DFT results

crystal & system & functional & remark & result \\
\hline
a Ga dangling bond (backed by two As and one O) near the interface of Al2O3 on Ga-terminated GaAs(001) & 0.5 Å into the GaAs from interface 2, the lower cation-terminated (001) face of GaAs against Al2O3, total charge +1, reaction: Ga-H + H on an anion → bare Ga + H2 & HISS & one path at one site in one model; not checked against measurements & relative IS energy (reference: neutral dangling bond alone + H$_{2}$ gas + hole at E$_{v}$ of GaAs) -1.71 eV; relative TS energy (reference: neutral dangling bond alone + H$_{2}$ gas + hole at E$_{v}$ of GaAs) -0.69 eV; final-state energy minus the summed energies of the lone neutral dangling bond, gas-phase H$_{2}$ and a hole at the GaAs valence band edge -0.95 eV \\
an As dangling bond (backed by three Ga) near the interface of HfO2 on GaAs(110) & 1.2 Å into the GaAs from interface 2, the lower (110) face of GaAs against HfO2, total charge +1, reaction: As-H + H in a bond of the channel → bare As + H2 & HISS & one path at one site in one model; the bonds that change differ from those named; the H2 is bound to the site; a lower spin state wasn't relaxed; not checked against measurements & relative IS energy (reference: neutral dangling bond alone + H$_{2}$ gas + hole at E$_{v}$ of GaAs) -1.55 eV \\